DFT results

NbCo4Mo5 (space group P4/mmm)
functional: r2SCAN
average volume per atom: 14 A^3/atom